clean (10-10)-oriented GaN surface, C atom (in C2H5O; bonded to 3 H and C) of reacted EtOH (split into C2H5O (on Ga) and H (on N)), adsorbed at a surface density of 1.01 × 10¹⁴ per cm² / HSE06 ΔSCF on r2SCAN+rVV10 geometries (remark: not checked against measurements; other products may be lower) / core-level C 1s binding-energy shift (relative to C bonded to 3 H and C in gaseous EtOH) -1.32 eV
a-HfO2 with a surface OH coverage of 6.7 per nm², reaction O-H* + HfCpCl3 → O-Hf(C5H5)Cl2* + HCl (HfCpCl3 = trichloro(cyclopentadienyl)hafnium) at a full inhibitor layer of (dimethylamino)trimethylsilane (bound by SiMe3(NMe2) + H* → SiC3H9* + C2H7N; 2.5 per nm²), 1.19 nm² surface unit cell, gas-phase pressure of 10 Pa / transition-state theory on rev-vdW-DF2//r2SCAN+rVV10 (remark: not checked against measurements; from a constrained structure, not a true saddle; one patch of a glass that a learned potential made; with estimated vibrations) / log10 of the rate constant of the reaction from the adsorbed state in s⁻¹ (250 °C) -3.8